[mBEEF] BeMg2Te2Se [Cm]: computed VBM–CBM gap = 2.32 eV